DFT results

Calculations on a neutral Sb self-interstitial in Pd₇InSb₂As₂ (C2/m, #12) (48-atom cell, chemical potentials of the pure elements) with DFT-HSE06 (remark: doubtful: it includes the strain energy of another functional's geometry) yield a formation energy of 0.54 eV.
Calculations on the (112̄0) KCaBiI₆ surface (P312, #149) (film 11.8 angstroms in thickness) with HSE12s yield an electron affinity of 4.17 eV.
Calculations on Ga replacing Al in TiMo₅Al₂ (R3̄m, #166) (1 in every 8 substituted) with optB86b-vdW yield a N(E) within ~0.4 eV of EF of 1.127 states/eV per atom.
Calculations on the (101̄0) Ta₅Mo surface (P3̄m1, #164) (film 15.9 angstroms in thickness) with EAM (force field) yield a surface energy σ of 2.47 J/m².
With r2SCAN+SOC, we obtain for ZrNb₂Mo (P4/mmm, #123) a N(E) within ~0.2 eV of EF of 1.169 states/eV per atom and a Fermi velocity averaged over the Fermi surface of 4.297 10⁵ m/s.
Calculations on the (010) MgPd₆Ag₅ surface (Cmmm, #65) (film 12.0 angstroms in thickness) with DFT-HSE06 (remark: doubtful) yield a N(E) within ~0.2 eV of EF of 0.270 states/eV per atom.
With AM05, we obtain for Br substituting for O in antiperovskite Ba3SnO (Pm-3m) (1 in 8) (remark: doubtful: it includes the strain energy of another functional's geometry) a substitution energy of 3.49 eV.
With r2SCAN+D3(BJ), we obtain for a sheet of PtPdTe3Se (P3m1) (3 layers) an energy of cleavage of 0.80 J/m².
Calculations on the (100) surface of AuPb3 (I-42m) (9.0 Å film) with HSE12s yield a N(E) within ~0.2 eV of EF of 0.440 states/eV per atom.
With MACE-MPA-0 (machine-learned potential), we obtain for Ba3SrAg4As2Sb2 (Cm) a volume of 29.4 Å3/atom.
With DFT-HSE06, we obtain for a neutral Mg-on-Cu antisite defect in MgCu₆O₈ (Fm3̄m, #225) (30 atoms per supercell) a N(E) within ~0.4 eV of EF of 0.302 states/eV per atom.
With DFT-HSE06, we obtain for a neutral Y-on-Sc antisite defect (site 2 of 2) in YSc₇N₈ (Fm3̄m, #225) (32-atom cell, chemical potentials of the pure elements) a formation energy of 1.39 eV.
Calculations on a neutral La-on-Zn antisite defect (site 3 of 3) in La₂CuZn₄Al₃ (P4̄m2, #115) (30-atom cell, chemical potentials of the pure elements) with DFT-HSE06 (remark: doubtful: it includes the strain energy of another functional's geometry) yield a formation energy of 1.72 eV.
With rev-vdW-DF2, we obtain for the (001) Co₂Ge surface (P4/nmm, #129) (film 17.5 angstroms in thickness) a magnetic moment per atom of 0.65 μ_B/atom.
Calculations on the (100) SrCuZnGe₂ surface (P4/nmm, #129) (film 4.3 angstroms in thickness) with DFT-PBEsol yield a surface energy σ of 0.89 J/m².
With DFT (LDA), we obtain for a neutral Sn-on-Se antisite (next to 3 Ca, 1 Mn and 2 Sn) in Ca2MnSnSe4 (P2/m) (32-atom cell, from the pure elements) (remark: doubtful: it includes the strain energy of another functional's geometry) a formation energy of 3.17 eV.
Calculations on As substituting for Se (site 5 of 5) in Zr2Sn3S5Se5 (P3m1) (1 in 15) with r2SCAN+D3(BJ) (remark: doubtful) yield a substitution energy of 2.43 eV.
With HISS, we obtain for Bi replacing Ti in delta′-Ti₂N (I4₁/amd, #141) (1 in every 20 substituted) a N(E) within ~0.4 eV of EF of 0.344 states/eV per atom.
Calculations on SrCu₂Sn (P6₃/mmc, #194) with DFT-r2SCAN yield an E_form of -0.28 eV per atom.
With DFT (LDA), we obtain for the (100) surface of TaNb2Al9 (C2/m) (8.6 Å film) a work function φ of 4.06 eV.
Calculations on the (010) NaMn₃O₆ surface (C2/m, #12) (film 4.2 angstroms in thickness) with DFT-HSE06 yield a highest spin magnetic moment among all atomic sites of 3.073 μB.
With DFT (LDA), we obtain for the (100) SrGaAlSe₄ surface (P4/nbm, #125) (film 15.3 angstroms in thickness) (remark: doubtful: it includes the strain energy of another functional's geometry) a surface energy σ of 0.35 J/m².
With rMS-RPBEl, we obtain for a neutral Al monovacancy (site 2 of 3) in Al₃B₂N₅ (R3m, #160) (40-atom cell, chemical potentials of the pure elements) (remark: doubtful: it includes the strain energy of another functional's geometry) a formation energy of 7.32 eV.
With DFT-HSE06, we obtain for the (311) surface of Fe3Ge (Pm-3m) (4.3 Å film) a computed VBM–CBM gap of 0.00 eV.